Computed values

Al<sub>2</sub>HfO<sub>6</sub>Sr (space group #155) by GGA-PBE => volume per atom 11 Å³/atom
NbTi3O8 (space group Immm), -1% biaxial strain in the (001) plane by GFN1-xTB (tight binding) (remark: doubtful: the average over energy may be far from the value at the Fermi level itself, and can even change the other way) => DOS near E<sub>F</sub> (about ±0.4 eV) 0.393 states/eV per atom
C<sub>2</sub>N<sub>2</sub>Nb<sub>3</sub>Ta (space group #25) by BLYP => volume per atom 12 Å³/atom
BaNa<sub>2</sub>S<sub>2</sub> (space group #164) by MACE-MPA-0 (machine-learned potential) (remark: without LO-TO splitting) => maximum zone-center phonon frequency (no LO-TO splitting) 211 cm⁻¹